Simulation summary

[r²SCAN+U] FeAgBaF7 [Cc, #9]: magnetization M = 0.00 μ_B/atom
[r²SCAN+U] NpAgRbCl6 [P-31c, #163]: magnetization M = 0.33 μ_B/atom